| Compound | Symmetry | System | Theory | Remark | Result |
|---|---|---|---|---|---|
| aqueous oxidation of the Si-P bond of SiH2(OH)-PH2 (a cluster model of phosphorus-doped silicon) by H2SO5 | - | 1 mol dm⁻³ preassociated etchant, 3 further water molecules treated explicitly, oxidation in more than one elementary step | r²SCAN-D4/SMD//B3LYP-D4 | this method missed its lab check | Gibbs energy of the product complex relative to the separated reactants (25 °C) -412.7 kJ/mol |
| fluorinated (-111) facet of m-HfO2 carrying 18.3 F per square nanometre | - | reaction Hf* + 4 F* + 4 CF3COOH(g) → Hf vacancy + Hf(CF3COO)4(g) + 4 HF(g) at a top Hf atom (originally bonded to 6 F; already out on the surface, 6.3 Å from its lattice site), rebuilt surface structure, A_cell = 1.31 nm² | r²SCAN+rVV10 | this method missed its lab check on which materials etch; the surface has many rebuilt forms, and lower ones may exist; the surface is metastable, as it has a lower form | overall reaction energy per atom removed 3.22 eV |
| a-GaZnO (Ga:Zn = 1:5) | - | Zn atom (bonded to 4 O; 3.53 Å from the defect) at an O vacancy holding one H (charge +1; as H on metal; the missing O was bonded to 1 Ga and 2 Zn; nearest metals Ga at 1.8 Å, Zn at 1.9 Å, Zn at 2.4 Å, Zn at 3.3 Å and Zn at 3.6 Å) | r2SCAN | such values missed their lab check; a learned potential made the glass | quadrupole coupling C_Q of ⁶⁷Zn -22.5 MHz; field-gradient asymmetry η 0.33 |
| HfN | Fm-3m | Cd solute, chemical-potential range limited by precipitation of the pure elements or by vacancies forming spontaneously, without other compounds as competing phases | RPBE on r²SCAN geometries | the same calculation in r2SCAN missed its lab check | equilibrium activation energy of diffusion by Hf vacancies, from its most stable site (Hf-rich) 4.72 eV; equilibrium activation energy of diffusion by N vacancies, from its most stable site (Hf-rich) 5.77 eV; equilibrium activation energy of diffusion by Hf vacancies, from its most stable site (N-rich) 3.95 eV; equilibrium activation energy of diffusion by N vacancies, from its most stable site (N-rich) 8.07 eV |
| Ru | P6_3/mmc | Ni_Ru-O_i pair, supercell with 96 lattice sites | RPBE on rescaled r²SCAN geometries | not checked against measurements | binding energy (of the most stable configuration found, positive if they attract) 0.620 eV |
| gaseous SiH2(NHtBu) | - | name: (tert-butylamido)dihydridosilicon | G0W0@ωB97X-D3(BJ)//ωB97X-D3(BJ) | not checked against measurements | binding energy of occupied level 13 (counted from the highest, with levels of like energy grouped) 15.3 eV; binding energy of occupied level 14 (counted from the highest, with levels of like energy grouped) 15.5 eV; binding energy of occupied level 15 (counted from the highest, with levels of like energy grouped) 16.3 eV; binding energy of occupied level 16 (counted from the highest, with levels of like energy grouped) 17.3 eV; binding energy of occupied level 17 (counted from the highest, with levels of like energy grouped) 18.9 eV; binding energy of occupied level 18 (counted from the highest, with levels of like energy grouped) 22.6 eV |
| Ge(100)-(2×1), with one F on each dimer atom | - | etch step Br2(g) → Br (on a further Ge and a further Ge) + Br (on the site's own Ge), with the surface's Ge-Ge parted, and Ge-F formed (the first reaction of Br2 near the Ge-Ge back bond of (*Ge)2GeF2; once the site has reacted with 1 F2), 1.28 nm² cell | rev-vdW-DF2//r²SCAN+rVV10 | r2SCAN+rVV10 missed its lab check on barriers; another bond may react more easily | activation barrier (from the adsorbed state) 0.24 eV; transition-state energy (relative to the separated reactants) -0.01 eV; reverse barrier 1.38 eV; overall barrier (largest rise from any state to a later one) 0.24 eV |
| GaAl3P4 | P-43m | Mo on Ga's site, an ordered alloy | r²SCAN with HSE06 band edges | - | zero phonon line (hole capture at charge 0) 1.47 eV; relaxation energy (hole capture at charge 0) 0.21 eV; mean phonon energy (hole capture at charge 0) 40 meV; lower bound on the Huang Rhys factor (hole capture at charge 0) 5.1; classical barrier to nonradiative capture (hole capture at charge 0) 1.92 eV; emission width at 300 K (hole capture at charge 0) 0.27 eV |
| a-GaZnO (Ga:Zn = 2:1) | - | O atom (neighbours Ga at 1.83 Å (which has 4 O), Zn at 1.93 Å (4 O), Ga at 2.10 Å (5 O)), quenched structure 6, no defects, broadening of 1 eV, energy axis shifted so the ZnO peak matches experiment | LAK with a full core hole on r²SCAN geometries | such values missed their lab check; a learned potential made the glass | onset of the O K-edge absorption (where the cross-section reaches 0.25 Mb) 531.61 eV; centroid of the O K-edge absorption (over 528 to 548 eV) 538.67 eV; peak energy of the O K-edge absorption (1st of 2 peaks) 533.2 eV; peak energy of the O K-edge absorption (2nd of 2 peaks) 538.8 eV |
| diamond cubic Si | Fd-3m | Pt on Si's site next to interstitial O, net spin 0 μB at charge 0 and 1 μB at charge -1 | r2SCAN | such energies were too low in their lab check | vertical photoionization energy (electron release from charge -1) 0.16 eV; vertical emission energy if radiative (hole capture at charge -1) 0.61 eV |
| H* on Al-terminated Al3Ti(110) with I preadsorbed at a coverage of 6.4 nm⁻² | - | supercell area of 1.4 nm² | rev-vdW-DF2 | the layer has a lower arrangement that the search missed | net Bader charge on the adsorbate -0.84 e; work function change on adsorption 0.03 eV; highest harmonic wavenumber of the adsorbate 1380 cm-1 |
| silicon dangling bond back-bonded to three N atoms with an Cl atom added, near the interface of Si3N4 on the polar faces of Al0.25Ga0.75N | - | 5.1 Å deep in a-Si3N4 on N-face Al0.25Ga0.75N (000-1), interface 2 | HSE06 | one site in one model; the site was built around H, so may be tight; a lower structure may be missing; not checked against measurements | passivation reaction energy (negative if exothermic) exchanging atoms with Cl2 molecules (Fermi level at mid-gap of Al0.25Ga0.75N) -2.29 eV; passivation reaction energy (negative if exothermic) from HCl, releasing 1/2 H2 (Fermi level at mid-gap of Al0.25Ga0.75N) -1.31 eV |
| ClF3 adsorbed on bare β-Si3N4(0001) | - | coverage 0.67 per nm², reacted: split into Cl (on N) and 3 × F (on Si), 3 Cl-F bonds opened | rev-vdW-DF2//r²SCAN+rVV10 | not checked against measurements; the surface is metastable, as it has a lower form | reactive adsorption energy from the gas (negative if exothermic) -11.75 eV |
| second transition state in the aqueous oxidation of the Si-Si bond of SiH2F-SiH3 (a cluster model of silicon) by H2O2 with NH3 | - | 3 further explicit waters, etchant at 1 mol/L, its parts already together, multistep oxidation; at this point: Si-O forms, Si-Si breaks, O-O breaks and H transfer | B3LYP-D4/C-PCM | - | Si-Si distance (bond to the leaving group) 2.470 Å; magnitude of the imaginary frequency 410 cm-1 |
| 4H-SiC | P6_3mc | interstitial Au, 4H polytype, charge +2, spin 1/2, about Cs symmetry, nucleus: C with 3 Si at 1.83 to 1.84 Å and 1 Au at 2.10 Å, with the most spin | HSE06 | - | isotropic ¹³C hyperfine coupling a 28.2 MHz; axial ¹³C hyperfine coupling b (A∥ = a + 2b) 33.8 MHz; net spin on the atom (in its Voronoi cell) 0.355 electrons; net s spin on the atom (in its PAW sphere) 0.010 electrons; net p spin on the atom (in its PAW sphere) 0.191 electrons |
| 2nd intermediate of Al-P scission in AlP wet etching (etchant HCl, water solvent, cluster model AlCl2(H2O)-PH2) | - | 3 further explicit waters, etchant at 1 mol/L, its parts already together, a path on which the metal first binds the new group; at this point: with the bond whole and a new group other than water on the metal | ωB97M-V/SMD//B3LYP-D4 | - | Al-P Wiberg bond order (bond to the leaving group) 0.48; intrinsic atomic orbital charge on the central Al 0.97 e; intrinsic atomic orbital charge on the leaving P 0.24 e |
| CH3CH2I(ads) → C2H5(ads) + I(ads) on Mo(110) at a Br precoverage of 5.3 nm⁻² | - | supercell area of 1.12 nm² | r²SCAN+rVV10//rev-vdW-DF2 | not checked against measurements; the layer rearranges into a higher form than its reference, and a lower one may exist | reaction energy (each species adsorbed separately) -1.40 eV |
| TS of the ligand exchange WBr5(g) + GeH4(g) → WHBr4(g) + GeH3Br(g) | - | on the doublet surface | ωB97X-D3(BJ) | - | W-Br distance (breaking bond) 2.62 Å; W-Br Mayer bond order (breaking bond) 0.65; Ge-H distance (breaking bond) 1.84 Å; Ge-H Mayer bond order (breaking bond) 0.29; W-H distance (forming bond) 1.75 Å; W-H Mayer bond order (forming bond) 0.58 |
| a-GaF3 | - | reaction Ga* + 3 F* + Zn(C2H5)2(g) → Ga vacancy + GaF2(C2H5)(g) + ZnF(C2H5)(g) at a top Ga atom (originally bonded to 5 F), 1.39 nm² supercell | RPBE//r²SCAN+rVV10 | r2SCAN+rVV10 missed its lab check on which materials etch; one site of one small amorphous model | overall reaction energy per atom removed 0.96 eV |
| clean InAs(001)-β2(2×4) | - | reaction CBr4(g) → CBr3* + Br* (dissociative adsorption; CBr3 goes to the As atom and Br to the In atom) at a threefold atom at the trench's edge and the dimer atom that it bears (bare In and bare As), 2.96 nm² supercell | HSE06-D3(BJ)//r²SCAN+rVV10 | not checked against measurements | adsorption energy before reaction (negative if bound) -1.02 eV; reaction energy (from the separated reactants to the product) -2.82 eV |
| amorphous HfO2/amorphous InGaZnO4 heterostructure | - | O vacancy (charge 0; 1.9 Å into the amorphous HfO2 from the interface; nearest its centre are O at 1.0 Å, Hf at 2.3 Å and Hf at 2.3 Å) in a stack | PBEsol on HSE06 geometries | atoms' shifts narrowly missed their lab check; one small model of the interface; includes a wider rearrangement of the stack; atoms move off their sites; the carrier is trapped on other atoms nearby | initial-state In 3d binding-energy shift caused by the defect (one atom 2.8 Å from the defect's centre) -0.46 eV; initial-state O 1s binding-energy shift caused by the defect (one atom 2.9 Å from the defect's centre) -0.09 eV; initial-state O 1s binding-energy shift caused by the defect (one atom 3.0 Å from the defect's centre) 0.03 eV; initial-state O 1s binding-energy shift caused by the defect (one atom 3.1 Å from the defect's centre) -0.16 eV; initial-state O 1s binding-energy shift caused by the defect (one atom 3.2 Å from the defect's centre) 0.11 eV; initial-state O 1s binding-energy shift caused by the defect (one atom 3.3 Å from the defect's centre) -0.02 eV |
| shorted FeCAP made of (111)-oriented Pca21 Hf0.5Zr0.5O2 and Ru(0001) electrodes | - | 6 cation planes thick, ordered alloy, hcp Ru strained to fit the film, abrupt single-domain model, polarization counted from cubic fluorite, with Nb in place of the metal of the electrode's first plane at its top interface, polarized toward the top interface, planes counted from the interface that the polarization points away from | r²SCAN+rVV10 | not checked against measurements; the film became distorted at an interface | out-of-plane polar cation-anion offset in cation plane 1 0.12 Å; out-of-plane polar cation-anion offset in cation plane 2 0.15 Å; out-of-plane polar cation-anion offset in cation plane 3 0.14 Å; out-of-plane polar cation-anion offset in cation plane 4 0.14 Å; out-of-plane polar cation-anion offset in cation plane 5 0.14 Å; out-of-plane polar cation-anion offset in cation plane 6 0.09 Å |
| AlGaSb2 | P-4m2 | interstitial Ru, ordered alloy | DD-RSH-CAM | a lower state may be missing; spin-orbit coupling matters here, and is left out; less sure for a partly filled d or f shell; a charge may not be stable; this method missed its lab check | transition level above valence band (+1/0) 0.01 eV; transition level below conduction band (+1/0) 1.15 eV |
| reaction Ir(MeCp)* → Ir* + (MeCp)* on Ir(100) | - | - | harmonic transition-state theory on optB88-vdW//rev-vdW-DF2 | the same calculation in rev-vdW-DF2 missed its lab check on barriers | log10 of the forward rate constant in s⁻¹ (200 °C) -2.7; log10 of the forward rate constant in s⁻¹ (300 °C) -0.2; log10 of the forward rate constant in s⁻¹ (400 °C) 1.6; log10 of the backward rate constant in s⁻¹ (300 °C, per site at unit coverages) 0.0 |